First-principles data

MgCu2SiSe4 (space group I-42m), (100) surface, 5.7 Å film; DFT-HSE06 (remark: doubtful: the cells may differ in a second way, such as a distortion that only some of them made, so their differences needn't come from the stated change); calculated energy gap 3.45 eV